rhombohedral Y2RuZn3 [#166], compare: mixture by LDA => LDA equilibrium volume 17.04 Å^3/atom, E_f (LDA) -0.409 eV atom⁻¹
trigonal MgVICl3 [#156] by r²SCAN linear response => Weiss constant θ from linear-response J_ij -228 K
monoclinic ScTh2PSe4 [#15] by HSE06 => calculated minimum vertical gap between the valence and conduction bands 1.32 eV
orthorhombic Sm3O3I2Cl [#67] by PBE (remark: 4f moments left out) => net magnetization 0.00 μ_B/atom
tetragonal FeNiAs [#129] by PBE => net magnetization 0.00 μ_B/atom
Heusler Pd2TiSn [Fm-3m] by PBE => V/N 16.9 Å^3/atom
orthorhombic CoPt3O6 [#65] by r²SCAN+U => theoretical density 10.99 g cm⁻³
tetragonal SrCrHO2 [#131] by r²SCAN+rVV10 => V/N 11.1 Å^3/atom
12R-Ba4PrMn3O12 by r2SCAN (remark: 4f moments left out; the magnetic order is undecided) => net magnetization 0.00 μ_B/atom
tetragonal AgCuBr2 [#111] by HSE06 => calculated energy gap 2.00 eV
rhombohedral MgSn(BO3)2 [#148] by HSE06 => calculated energy gap 5.92 eV
monoclinic MnV2O6 by r²SCAN+U => heat of formation -2.33 eV atom⁻¹; vs measured: formation enthalpy -477.9 kcal/mol (298 K, calorimetry)
rhombohedral LiSr3TaO6 [#167] by r2SCAN => net magnetization 0.00 μ_B/atom
rutile-type FeO2 by r2SCAN => theoretical density 4.94 g cm⁻³, cohesive energy E_c 4.87 eV atom⁻¹
rhombohedral Mg2Rh4Sn3 [#166] by r2SCAN => net magnetization 0.00 μ_B/atom
hexagonal MnNiAs [#186] by PBE => highest magnetic moment on any atom 3.61 μ_B, spontaneous magnetization 1.07 T, magnitude of the spin polarization at the Fermi level 94 %, min(E_non-FM) − E_FM 64 meV per magnetic atom
hexagonal BaPd2Pb3 [#191] by r2SCAN => theoretical density 9.96 g cm⁻³, cohesive energy E_c 3.52 eV atom⁻¹, D(E_F) 0.53 per eV per atom
tetragonal TlAlSe2 [#140] by r²SCAN+rVV10 => Tl s character of the valence band edge 24 %
monoclinic CuMn2F6 [#14] by r²SCAN+U (remark: the magnetic order is undecided) => net magnetization 1.00 μ_B/atom
rhombohedral Zr2Pd3GaSb [#160] by r2SCAN => theoretical density 8.76 g cm⁻³, formation energy ΔE_cp relative to the most competing phases 113 meV per atom, cohesive energy E_c 4.87 eV atom⁻¹, D(E_F) 0.21 per eV per atom
tetragonal CaLaAu2Pb2 [#115] by r2SCAN => theoretical density 9.60 g cm⁻³, formation energy ΔE_cp relative to the most competing phases 20 meV per atom, cohesive energy E_c 3.83 eV atom⁻¹, D(E_F) 0.50 per eV per atom
KBe2Br2F3 [P321] by HSE06 => net magnetization 0.00 μ_B/atom
Ba6AsN3 [P63/m] by HSE06 => calculated energy gap 0.54 eV
Li3Mn2FeO6 [C2/m] by r²SCAN+U+rVV10 => highest magnetic moment on any atom 3.91 μ_B, spontaneous magnetization 0.00 T, min(E_non-FM) − E_FM -68 meV per magnetic atom
trigonal Ca2Mg3CdN4 [#156] by HSE06 => calculated energy gap 1.82 eV
cubic CdSe [#225] by r²SCAN+rVV10 => net magnetization 0.00 μ_B/atom
Y2Mn2Fe15 [R-3m] by r2SCAN => theoretical density 7.03 g cm⁻³, formation energy ΔE_cp relative to the most competing phases 50 meV per atom, cohesive energy E_c 4.42 eV atom⁻¹, D(E_F) 0.72 per eV per atom
tetragonal CoO [#136], transition: Néel by r²SCAN+U fit to orders, Monte Carlo => Néel temperature from energy mapping 55 K; vs measured: CoO (Fm-3m): Néel temperature 291 K (bulk)
tetragonal NaLi4F5 [#87] by r2SCAN => net magnetization 0.00 μ_B/atom
rhombohedral Na3Cr4O12 [#146] by r2SCAN => heat of formation -2.01 eV atom⁻¹
K2Fe2O5 [C2/m] by r²SCAN+U => heat of formation -1.50 eV atom⁻¹
tetragonal KHfIO6 [#129] by an optimally tuned hybrid (PBE-based, with a spin-orbit correction) => excess of the minimum direct energy gap over E_g as predicted by the optimally tuned hybrid 0.04 eV